DFT results

hexagonal BN, complex formed by O replacing N and Si replacing B (O_{N}–Si_{B}), at the measured lattice, charge +1, spin 1/2, about Cs symmetry, nucleus: B with 3 N at 1.44 to 1.45 Å, 3.21 Å from the atom with the most spin, mean of 2 alike by HSE06 (remark: in a test radical the isotropic part was over 25% off the all-electron value) -> isotropic ¹¹B hyperfine coupling constant -1.73 MHz, b(¹¹B) (A∥ = a + 2b) 1.08 MHz